First-principles data

| Compound | Method | Remark | Result |
|---|---|---|---|
| (O2)_i in low-density a-InGaZnO4 (ρ = 5.53 g cm⁻³) | HSE | a learned potential made the glass; not checked against measurements; it may sooner change its charge at most sites; a lower hop is often missed; one hop doesn't show how mobile it is | site-to-site standard deviation of the lowest activation energy for a single O2 hop (sites beside voids, charge 0) 0.98 eV |
| molecular N2 interstitial defect in amorphous GaZnO (Ga/Zn = 2/1) | r²SCAN | a learned potential made the glass; not checked against measurements; a lower hop is often missed; one hop doesn't show how mobile it is | site-to-site standard deviation of the lowest activation energy for a single N2 hop (sites beside voids, charge 0) 0.45 eV |